[PBEsol] zinc-blende TiN (remark: without LO-TO splitting): top zone-centre optical mode = 568 cm-1
[PET-OMAD-S (machine-learned potential)] Nb2V3Al [R-3m], +2.4% biaxial strain in the (11-20) plane: atomic volume = 15 A^3/atom
[HSE06] Zn-Ga-Al compound Zn2GaAl [C2/m], at 16 GPa: atomic volume = 14 A^3/atom
[LDA] aluminum gallium antimonide (Al2GaSb3) [R3]: formation enthalpy = -0.1 eV/atom
[PBEsol] hexagonal delafossite YCuO2, +3.6% shear strain between [11-20] and [1-100]: energy difference ΔE with respect to the unstrained lattice = 3.651 meV atom⁻¹, shear stress = 2.158 GPa
[r2SCAN+rVV10] InAl3AsSb3 [R3m]: atomic volume = 29 A^3/atom
[HSE06] In2Al2NP3 [Pmm2], +1.5% uniaxial strain along [010]: atomic volume = 20 A^3/atom
[r2SCAN] In4Sn2SeS [I-4]: max. Γ phonon freq. (computed cell) = 217.2 cm-1, mixing energy relative to In2SnSe and In2SnS in the I-42d structure = 1.169 meV atom⁻¹
[LDA] Mg-Mn-Pt compound MgMnPt2 [Pmmm]: DOS near EF (about ±0.4 eV) = 0.414 states/eV per atom, maximum spin magnetic moment on a single atom = 3.749 μ_B
[HSE06+BSE] BeZnS2 [P-4m2], -1.5% uniaxial strain along [001]: n at 589 nm including e–h interaction = 2.582
[PET-OMat-S (machine-learned potential)] Ba-Au-Sn compound BaAu2Sn2 [P2_1/m]: formation enthalpy = -0.6 eV/atom
[PBEsol] indium gallium aluminum arsenide (InGa2AlAs4) [I-42m]: theoretical band gap Eg = 0.5 eV
[HSE06] strontium vanadium palladium oxide (SrV2PdO8) [P-3]: atomic volume = 14 A^3/atom
[r2SCAN] chalcopyrite LiAlTe2 (remark: without LO-TO splitting): top zone-centre optical mode = 338 cm-1
[TASK] LaY2In [P4/mmm]: DOS near EF (about ±0.2 eV) = 0.878 states/eV per atom, average Fermi velocity = 3.472 10⁵ m/s
[PET-OMat-S (machine-learned potential)] La2AsSe [P4/mmm]: frequency of the lowest Γ-point optical mode (negative values denote imaginary frequencies) = 73.59 cm-1